Task: estimate the hybrid DFT (HSE06) result for an interstitial ruthenium atom in Al<sub>8</sub>SbAs<sub>7</sub> (F-43m, No. 216) (alloy with ordered site occupancies) (remark: a lower state may be missing; this method missed its lab check).
Answer: most positive stable charge 2 e and lowest stable charge state 0.00 e

Task: estimate the ωB97M-V/SMD//B3LYP-D4 result for In-As bond breaking by H2O in the water-solvated In(OH)<sub>2</sub>(H<sub>2</sub>O)-AsH<sub>2</sub> cluster model of InAs (1 further explicit water, in pure water, hydrolysis) (remark: this method missed its lab check; the metal has fewer neighbors than in many solids, so may react far more easily than its film; the metal may hold too few waters; ωB97M-V's barriers on metals are below measured ones).
Answer: free energy of activation ΔG<sub>act</sub> (25 °C, max. rise from reactants or any prior minimum) 104.8 kJ mol⁻¹ and log₁₀(k<sub>TST</sub>/s⁻¹) per bond (pure H₂O, 25 °C) -5.6

Task: estimate the r2SCAN ΔSCF on r2SCAN+rVV10 geometries result for a Zr atom (bonded to 3 N and 2 C, and to 2 O of the surface) of intact adsorbed ZrCp(NMe2)3 on (-111)-oriented monoclinic ZrO<sub>2</sub> after surface hydroxylation (4.5 × 10¹⁴ OH/cm² in bridging sites) (areal coverage of 0.75 per square nanometer) (remark: its lab check passed, but had no case like this; partly dissociated, with a bond stretched by over 18%; its calibration, in a metal, may not carry over; a bond of the surface opens; less sure for a transition metal in a compound).
Answer: Zr 3d5/2 core ionization energy (relative to the vacuum level of the surface with no adsorbate, calibrated using one experimental peak) 185.69 eV

Q: What does RPBE//r2SCAN+rVV10 give for the reaction PH2C(CH3)3(g) → PHC(CH3)3* + H* (dissociative adsorption; PHC(CH3)3 goes to the In atom and H to the As atom) at two bonded surface atoms (bare In and bare As) on clean InAs(110) (1.57 nm² cell) (remark: not checked against measurements)?
A: The adsorption energy before reaction (negative if bound) is -0.19 eV and the ΔE<sub>rxn</sub> from the separated reactants to the product is 0.30 eV.

Q: What does DLPNO-CCSD(T)/CBS//B3LYP-D4 plus ωB97M-V/SMD solvation give for the aqueous cleavage of the Si-H bond of SiH3-H by F⁻ with NH4⁺ (microsolvated by 3 additional H2O, c(preassociated etchant) = 1 mol/L, associative path) (remark: this method missed its lab check)?
A: The Gibbs energy change ΔG for forming the prereaction complex from the separated reactants at 25 °C is 27.5 kJ mol⁻¹, the ΔG of TS1 for Si-F bond formation at 25 °C with respect to the separate reactants is 65.9 kJ mol⁻¹, the Gibbs free energy of the intermediate (adduct) relative to the separated reactants at 25 °C is 59.1 kJ mol⁻¹, the ΔG(separated reactants → TS2) for Si–H bond cleavage with transfer of H at 25 °C is 92.8 kJ mol⁻¹ and the relative Gibbs energy of the post-reaction complex (25 °C, separated reactants as zero) is -24.0 kJ mol⁻¹.

Task: estimate the PBE0-D3(BJ)/SMD//B3LYP-D4 result for the aqueous cleavage of the Si-O bond of Si(CH=CH2)(CH3)2-OSiH3 (a cluster model of a silylated oxide or low-k film) by water (helped by H3PO4) (explicit solvation by 3 further H2O, 1 mol dm⁻³ etchant, by an associative mechanism) (remark: this method missed its lab check).
Answer: free energy of activation ΔG<sub>act</sub> (25 °C, max. rise from reactants or any prior minimum) 103.9 kJ mol⁻¹ and log10 of the pseudo-first-order Eyring rate constant per bond in s⁻¹ at 25 °C and 1 mol/L etchant -5.4

Task: estimate the r2SCAN-D4//ωB97X-D3(BJ) result for gaseous Sc(OH)(OEt)2 (name: diethoxo(hydroxo)scandium) (remark: not checked against measurements).
Answer: vertical IE 8.65 eV, adiabatic ionization potential 8.47 eV, adiabatic electron affinity 0.39 eV and vertical detachment energy of the anion 0.61 eV

Task: estimate the DFT-PBEsol result for the band of the O-H stretch of OH bonded to Al (the higher in wavenumber of 2 such; one mode per cell) at the reacting site before the step O-H* + HfCl4 → O-HfCl3* + HCl on a-Al<sub>2</sub>O<sub>3</sub> (7.2 OH/nm²) (in-plane cell area of 1.1 nm²) (remark: not checked against measurements; one small patch, and a learned potential made the glass; other bonds also changed, which the equation doesn't show).
Answer: IR intensity per cell with the field normal to the surface 6.2 km/mol

Q: What does HSE06 ΔSCF on r2SCAN+rVV10 geometries give for a C atom (in C12H21O2Ti; bonded to 3 H and O; one of 2 alike) of the adsorbed product of the step O-H* + Ti(C5Me5)(OMe)3 → O-Ti(C5Me5)(OMe)2* + MeOH on OH-terminated anatase TiO<sub>2</sub>(001) (4.7 terminal OH nm⁻²) (areal coverage of 0.78 per square nanometer) (remark: its lab check passed, but had no case like this; the real surface's full reconstruction is left out; the product may have lower forms)?
A: The C 1s core ionization energy (relative to the vacuum level of the surface with no adsorbate, calibrated using one experimental peak) is 291.48 eV.

Q: What does DFT (r2SCAN) give for an O atom (of a hydroxyl; neighbours In at 2.19 Å (which has 6 O), In at 2.39 Å (6 O), In at 2.42 Å (6 O); H at 0.972 Å; 0.97 Å from the defect) at interstitial H (charge -1; as a hydroxyl; nearest metals In at 2.5 Å, In at 2.6 Å, In at 2.7 Å, In at 2.7 Å and In at 3.0 Å) in a-In–Ga–Zn–O with cation ratio In:Ga:Zn = 10:1:1 (remark: not checked against measurements; a learned potential made the glass; it may ionize in a larger cell; metals trap two of the electrons, and in HSE06 such forms are almost never as stable as charge +1; includes a lasting rearrangement of the glass; without the cell's charged background, about 0.2 eV higher per unit of positive charge; with the core hole its sign may differ)?
A: The initial-state O 1s core-level shift (CLS) from the mean O binding energy in the defect-free film is 0.56 eV and the defect-induced initial-state shift in the O 1s binding energy of the same atom is 0.41 eV.

Q: What does DFT (r2SCAN) give for substitutional W on the Al sublattice at the L12 Al<sub>3</sub>Sc Σ11[1-10](113) STGB (on the most open Al site of the GB, 1 solute/1.11 nm²) (remark: not checked against measurements)?
A: The solute segregation energy, referenced to a substitutional site in bulk Al<sub>3</sub>Sc (negative values favour segregation) is -0.17 eV.

Task: estimate the LAK ΔSCF on r2SCAN geometries result for an O atom (neighbours Zn at 2.00 Å (which has 5 O), Zn at 2.01 Å (4 O), In at 2.03 Å (4 O), Zn at 2.08 Å (4 O)) in a-InZnO (In:Zn = 1:5) (defect-free, melt-quenched sample 6) (remark: not checked against measurements; a learned potential made the glass).
Answer: O 1s core-level shift (CLS) from the mean O binding energy in the pristine film 0.09 eV